Simulation summary

compound	space group	system	theory	remark	defect formation enthalpy ΔHf [eV]
orthorhombic WMo3S2Te6	Imm2	neutral W self-interstitial, 24-atom cell, from the pure elements	optB86b-vdW	doubtful: it includes the strain energy of another functional's geometry	3.90
rhombohedral MgSn2	R32	neutral vacancy on the Sn sublattice (next to 4 Mg and 8 Sn), 24-atom cell, Sn-rich	HSE06	doubtful: it includes the strain energy of another functional's geometry	0.18
trigonal HfTiInN	P-3m1	neutral Hf on the Ti site, 32-atom cell, from the pure elements	r2SCAN+SOC	doubtful: it includes the strain energy of another functional's geometry	0.21
hexagonal ordered Ba0.25Ca0.75Se	P63/mmc	neutral Ca self-interstitial, 48-atom cell, from the pure elements	LDA	doubtful: it includes the strain energy of another functional's geometry	2.62
HfSnS2Te2	P3m1	neutral Te-on-S antisite (next to 3 Hf), 24-atom cell, from the pure elements	r2SCAN+D3(BJ)	-	1.38
triclinic BaAu11Zn	P-1	neutral vacancy on the Au sublattice (next to 11 Au, 1 Ba and 1 Zn), 26-atom cell, from the pure elements	HSE06	doubtful: it includes the strain energy of another functional's geometry	0.33
Ba3LaO4	C2/m	neutral O vacancy (next to 5 Ba and 1 La), 32-atom cell, from the pure elements	OFR2	doubtful: it includes the strain energy of another functional's geometry	6.39
trigonal Ga2BP3	P3m1	neutral vacancy on the P sublattice (next to 1 B), 24-atom cell, from the pure elements	HSE06	doubtful: it includes the strain energy of another functional's geometry	3.30
tetragonal NpSi3	P4/mmm	neutral vacancy on the Si sublattice (site 2 of 2), 32-atom cell, Np-rich	MS-B86bl	doubtful: it includes the strain energy of another functional's geometry	1.57
orthorhombic ordered InP0.875As0.125	Pmmm	neutral As on the In site (site 3 of 4), 32-atom cell, from the pure elements	HSE06	doubtful: it includes the strain energy of another functional's geometry	0.54
tetragonal ScRhNi2B	P4/mmm	neutral vacancy on the B sublattice, 30-atom cell, from the pure elements	HSE06	doubtful: it includes the strain energy of another functional's geometry	-0.53
tetragonal Ba2Mg4Sn3Sb	P-4m2	neutral Ar interstitial, 30-atom cell, from the pure elements	r2SCAN+SOC	doubtful: it includes the strain energy of another functional's geometry	3.79
hexagonal CaPd2Ga3	P6/mmm	neutral vacancy on the Pd sublattice, 36-atom cell, from the pure elements	PBEsol	-	1.64
tetragonal NiAgIn4	P4/mmm	neutral vacancy on the In sublattice, 24-atom cell, from the pure elements	r2SCAN+rVV10	doubtful	1.48
tetragonal Na4UO5	I4/m	neutral vacancy on the O sublattice (5-fold site), 40-atom cell, from the pure elements	PBEsol	-	5.13
orthorhombic ScTi5Co6	Immm	neutral Co on the Ti site (site 2 of 3), 24-atom cell, from the pure elements	r2SCAN+rVV10	-	1.15